Calculated properties

- uncovered (111) face of iridium, F atom (bonded to Mo, and to Ir of the surface; one of 3 alike) of intact adsorbed MoF6, surface concentration Γ = 0.98 nm⁻²: RPBE ΔSCF on r²SCAN+rVV10 geometries (remark: not checked against measurements; partly dissociated, with a bond stretched by over 18%) core-level F 1s binding-energy shift (relative to F bonded to Mo in gaseous MoF6, after adding the adsorbate-free surface's work function) -4.55 eV
- α-cristobalite-type SiO2(101) with 4.9 CH3/nm² attached to surface silicon atoms, F atom (bonded to Si of the surface) of reacted ClF3 (split into ClF (with no bond to the surface), CH3F (with CH3 from the slab, with no bond to the surface) and F (on Si)), surface concentration Γ = 0.61 nm⁻²: r²SCAN ΔSCF on r²SCAN+rVV10 geometries (remark: not checked against measurements; other products may be lower) core-level F 1s binding-energy shift (relative to F bonded to Cl in gaseous ClF3, the mean over its unlike such atoms) -1.33 eV, initial-state part of the F 1s shift (relative to F bonded to Cl in gaseous ClF3, the mean over its unlike such atoms) -1.16 eV, final-state (screening) part of the F 1s shift (relative to F bonded to Cl in gaseous ClF3, the mean over its unlike such atoms) -0.17 eV
- uncovered (111) face of copper, F atom (bonded to C; F-C 1.35 Å; one of 2 alike) of intact adsorbed hexafluorobutadiene, surface concentration Γ = 1.14 nm⁻²: r²SCAN ΔSCF on r²SCAN+rVV10 geometries (remark: not checked against measurements) core-level F 1s binding-energy shift (relative to F bonded to C in gaseous C4F6, 1.35 Å from its heavy neighbour, after adding the adsorbate-free surface's work function) -2.22 eV, initial-state part of the F 1s shift (relative to F bonded to C in gaseous C4F6, 1.35 Å from its heavy neighbour, after adding the adsorbate-free surface's work function) 0.42 eV, final-state (screening) part of the F 1s shift (relative to F bonded to C in gaseous C4F6, 1.35 Å from its heavy neighbour, after adding the adsorbate-free surface's work function) -2.64 eV
- uncovered (110) face of molybdenum, F atom (in F5W; bonded to W) of the adsorbed product of the step WF6 → WF5* + F*, surface concentration Γ = 0.89 nm⁻²: r²SCAN ΔSCF on r²SCAN+rVV10 geometries (remark: not checked against measurements; the product may have lower forms; a charge-transfer final state, so the main line may lie higher) core-level F 1s binding-energy shift (relative to F bonded to W in gaseous WF6, after adding the adsorbate-free surface's work function) -5.63 eV, final-state (screening) part of the F 1s shift (relative to F bonded to W in gaseous WF6, after adding the adsorbate-free surface's work function) -2.46 eV
- diamond cubic Si [No. 227], O in an interstitial position neighboring F in an interstitial position, charge -1, atom: F with 1 Si at 1.84 Å and 1 O at 2.38 Å, part of the defect: PBEsol ΔSCF on r²SCAN geometries (remark: such values missed their lab check, which had only other elements; one k-point can split like atoms by about 0.3 eV) core-level F 1s binding-energy shift (relative to interstitial F at charge +1) -4.06 eV
- clean (10-10) surface of AlN, F atom (bonded to W; F-W 1.87 Å) of intact adsorbed WF6, surface concentration Γ = 1.08 nm⁻²: PBEsol ΔSCF on r²SCAN+rVV10 geometries (remark: not checked against measurements; partly dissociated, with a bond stretched by over 18%; at best metastable, as a reacted form is lower; less sure, as electrons probably drifted into a level that the hole pulls down) core-level F 1s binding-energy shift (relative to F bonded to W in gaseous WF6) -3.39 eV
- baddeleyite-type HfO2, S-for-O substitution neighboring a F-for-O substitution, charge +1, on the O site with 3 Hf at 2.04 to 2.14 Å, atom: F with 3 Hf at 2.19 to 2.32 Å, 5 O at 2.47 to 2.71 Å and 1 S at 2.65 Å, part of the defect: HSE06 ΔSCF on r²SCAN geometries (remark: such values missed their lab check, which had only other elements) core-level F 1s binding-energy shift (relative to F on O's site at charge +1) -0.55 eV
- CaF2 [Fm-3m], interstitial F, charge -1, atom: F with 8 F at 2.50 to 2.51 Å and 6 Ca at 2.59 Å, part of the defect: PBEsol ΔSCF on r²SCAN geometries (remark: such values missed their lab check, which had only other elements) core-level F 1s binding-energy shift (relative to the perfect crystal) -2.13 eV